{"compound": "gold molybdenum telluride (Au4MoTe4)", "space_group": "P2_1, No. 4", "method": "r2SCAN+rVV10", "calculated bandgap energy [eV]": 0.00}
{"compound": "thorium telluride (ThTe2)", "space_group": "P4/n, No. 85", "method": "HSE06", "calculated bandgap energy [eV]": 0.89}
{"compound": "YMoN3", "space_group": "Cc", "method": "r2SCANh", "calculated bandgap energy [eV]": 2.91}
{"compound": "K5Ag6TbCu2F32", "space_group": "P2", "method": "GW (G0W0 from r2SCAN)", "remark": "4f levels left out", "calculated bandgap energy [eV]": 5.63}
{"compound": "GeW2S6", "space_group": "Pm", "method": "r2SCAN+rVV10", "calculated bandgap energy [eV]": 0.73}
{"compound": "cobalt manganese fluoride (Co3MnF12)", "space_group": "P-1, No. 2", "method": "r2SCAN+U", "calculated bandgap energy [eV]": 0.99}
{"compound": "intermetallic CrIrPt2", "space_group": "P4/mmm, No. 123", "method": "r2SCAN", "calculated bandgap energy [eV]": 0.00}
{"compound": "Cs2BeMoO4", "space_group": "F-43m", "method": "r2SCAN", "calculated bandgap energy [eV]": 1.01}
{"compound": "mercury beryllium selenide (Hg3BeSe4)", "space_group": "I-42m, No. 121", "method": "r2SCAN+rVV10", "calculated bandgap energy [eV]": 0.30}
{"compound": "SrSn6", "space_group": "R-3m", "system": "no spin", "method": "r2SCAN+rVV10", "calculated bandgap energy [eV]": 0.00}
{"compound": "barium yttrium molybdenum oxide (BaY2Mo4O16)", "space_group": "C2/c, No. 15", "method": "HSE06", "calculated bandgap energy [eV]": 4.68}
{"compound": "copper selenide (Cu5Se3)", "space_group": "P4_2/mnm, No. 136", "method": "HSE06+D3", "calculated bandgap energy [eV]": 0.00}